Computed values

| Compound | Case | Functional | Remark | Lower limit of log10 of the uptake-rate ratio Cu(111)/SiO₂ at 150 °C | Lower limit of log10 of the uptake-rate ratio Cu(111)/SiO₂ at 250 °C | Lower limit of log10 of the uptake-rate ratio Cu(111)/SiO₂ at 350 °C | Upper end of the range of log10(rate on Cu(111) / rate on SiO₂) for uptake at 150 °C | Upper end of the range of log10(rate on Cu(111) / rate on SiO₂) for uptake at 250 °C | Upper end of the range of log10(rate on Cu(111) / rate on SiO₂) for uptake at 350 °C |
|---|---|---|---|---|---|---|---|---|---|
| bare Cu(111) vs. a-SiO₂ (4.1 OH/nm²) | initial uptake of HfCl4 with no inhibitor, precursor gas at 10 Pa | transition-state theory on optB88-vdW//r²SCAN+rVV10 (no better than guessing on published processes) | r2SCAN+rVV10 missed its lab check on sticking probabilities; first steps on ideal surfaces, not a film's selectivity; one patch of a glass that a learned potential made; the limits are for a further step that takes 1 s or no time; the slab has a lower form; this approach missed its lab check on selectivity | -8.1 | -9.6 | -10.5 | 0.0 | 0.0 | 0.0 |